Simulation summary

We ran r2SCAN on BeMg₂P₂ in P3m1 and found that its calculated density is 2.23 g/cm3, its ΔE vs. competing phases is 97 meV/atom and its cohesive energy Ec is 3.40 eV atom⁻¹.
When AlAuGeSe₄ in I4̄ is calculated with r2SCAN+rVV10, the calculated density is 5.96 g/cm3, the ΔE vs. competing phases is 38 meV/atom and the cohesive energy Ec is 3.66 eV atom⁻¹.
When GeLiPtRh in F4̄3m is calculated with r2SCAN, the calculated density is 12.00 g/cm3, the ΔE vs. competing phases is 8 meV/atom, the cohesive energy Ec is 4.79 eV atom⁻¹ and the electronic DOS g(EF) is 0.46 per eV per atom.
We ran r2SCAN+rVV10 on CsRhSeS in R3m and found that its calculated density is 6.11 g/cm3, its ΔE vs. competing phases is 14 meV/atom and its cohesive energy Ec is 3.97 eV atom⁻¹.
We ran r2SCAN on Ba2PbWO6 in R-3 and found that its calculated density is 7.83 g/cm3, its ΔE vs. competing phases is 63 meV/atom and its cohesive energy Ec is 5.74 eV atom⁻¹.
We ran r2SCAN on Ag₄CoO₄Sc in P2/m and found that its calculated density is 7.94 g/cm3, its ΔE vs. competing phases is 106 meV/atom, its cohesive energy Ec is 4.45 eV atom⁻¹ and its electronic DOS g(EF) is 0.10 per eV per atom.
When Nb2Se3 in P21/m is calculated with r2SCAN+rVV10, the calculated density is 6.93 g/cm3, the ΔE vs. competing phases is 29 meV/atom, the cohesive energy Ec is 5.35 eV atom⁻¹ and the electronic DOS g(EF) is 0.40 per eV per atom. In the lab, it shows a density of 7.012 g/cm³ (Mo2S3 type, X-ray density, X-ray diffraction).
When Li2NiCuP2 in P-4m2 is calculated with r2SCAN, the calculated density is 4.13 g/cm3, the ΔE vs. competing phases is 179 meV/atom, the cohesive energy Ec is 3.51 eV atom⁻¹ and the electronic DOS g(EF) is 0.50 per eV per atom.